Simulation summary

HfO$_{4}$Zr, atomically thin sheet, +2% uniaxial strain in its plane, at right angles to a shortest lattice vector, other dimensions held
functional: PET-MAD-S 1.6 (machine-learned potential)
E(ε) − E(0): 6.214 meV/atom
uniaxial stress as force per unit width (positive for tension): 3.205 N/m

BiCoZr (F$\bar{4}$3m, no. 216), -0.75% uniaxial strain along [110]
functional: r²SCAN
E(ε) − E(0): 0.582 meV/atom
σ (uniaxial, tension positive): -1.213 GPa

AlAs$_{2}$In$_{5}$P$_{4}$ (Cm, no. 8), +3% biaxial strain in the (001) plane, other dimensions held
functional: PET-MAD-S 1.6 (machine-learned potential)
E(ε) − E(0): 21.08 meV/atom
mean in-plane stress σ$_{∥}$ (positive = tensile): 4.142 GPa

NiPt$_{7}$ (P2/m, no. 10), -2% biaxial strain in the (001) plane
functional: MEAM (force field)
E(ε) − E(0): 14.08 meV/atom
mean in-plane stress σ$_{∥}$ (positive = tensile): -8.071 GPa

Cu3AsS4 (Pmn21), +1% biaxial strain in the (001) plane
functional: PBE+D3(BJ)
E(ε) − E(0): 1.735 meV/atom
mean in-plane stress σ$_{∥}$ (positive = tensile): 1.560 GPa

Ba$_{2}$Cu$_{3}$LuO$_{6}$ (P4/mmm, no. 123), +2.4% uniaxial strain along [001], other dimensions held
functional: GGA-PBE
E(ε) − E(0): 2.399 meV/atom
σ (uniaxial, tension positive): 2.327 GPa

Mg$_{3}$O$_{5}$Zn$_{2}$ (R$\bar{3}$m, no. 166), +2.25% shear strain between [1-100] and [11-20]
functional: SevenNet-l3i5+D3(BJ) (machine-learned potential)
E(ε) − E(0): 1.410 meV/atom
τ$_{shear}$: 2.099 GPa

α-LiAlO2 (R-3m), +2.4% biaxial strain in the (0001) plane
functional: rigid-ion Morse (force field)
E(ε) − E(0): 14.05 meV/atom
mean in-plane stress σ$_{∥}$ (positive = tensile): 11.34 GPa

Pb2ZrTiO6 (R3m), +1.6% biaxial strain in the (0001) plane, other dimensions held
functional: CHGNet 0.3.0 (machine-learned potential)
E(ε) − E(0): 5.617 meV/atom
mean in-plane stress σ$_{∥}$ (positive = tensile): 3.978 GPa

NbO$_{4}$Ti (I$\bar{4}$m2, no. 119), +1.6% uniaxial strain along [110], other dimensions held
functional: MACE-MPA-0 (machine-learned potential)
E(ε) − E(0): 2.318 meV/atom
σ (uniaxial, tension positive): 3.633 GPa

Mg4TiSnO8 (F-43m), +4.5% shear strain between [110] and [001]
functional: rigid-ion Morse (force field)
E(ε) − E(0): 6.309 meV/atom
τ$_{shear}$: 4.003 GPa

BaO$_{6}$SrTi$_{2}$ (P4mm, no. 99), +1.5% biaxial strain in the (001) plane
functional: rigid-ion Morse (force field)
remark: doubtful
E(ε) − E(0): 3.858 meV/atom
mean in-plane stress σ$_{∥}$ (positive = tensile): 3.239 GPa

Sr2ScNbO6 (Amm2), +1.5% biaxial strain in the (010) plane
functional: MACE-MPA-0 (machine-learned potential)
E(ε) − E(0): 4.615 meV/atom
mean in-plane stress σ$_{∥}$ (positive = tensile): 3.446 GPa

GaInO$_{3}$ (R32, no. 155), -1.5% biaxial strain in the (11-20) plane
functional: PET-OMAD-S (machine-learned potential)
E(ε) − E(0): 4.346 meV/atom
mean in-plane stress σ$_{∥}$ (positive = tensile): -4.331 GPa

Bi$_{6}$PbTe$_{10}$ (R$\bar{3}$m, no. 166), -2.25% biaxial strain in the (0001) plane
functional: PBE+D3(BJ)
E(ε) − E(0): 7.415 meV/atom
mean in-plane stress σ$_{∥}$ (positive = tensile): -1.542 GPa

TaVCN (P3m1), +4.5% biaxial strain in the (10-10) plane
functional: PET-OMat-S (machine-learned potential)
E(ε) − E(0): 81.62 meV/atom
mean in-plane stress σ$_{∥}$ (positive = tensile): 26.83 GPa